Simulation summary

| compound | space group | functional | energy to sulfide it with H2S [eV per H₂S] |
|---|---|---|---|
| Ba3Sc4O9 | R-3m | r2SCAN | -1.16 |
| NiMg3O4 | No. 221 | r2SCAN | -0.72 |